Calculated properties

Au2PdZn3Zr3 (10-10) in P-62m, #189, 12.9 Å film | DFT-HSE06 | calculated energy band gap 0.00 eV
Ag6Au3NiRh2 in Cmmm, #65 | PBEsol+SOC | calculated energy band gap 0.00 eV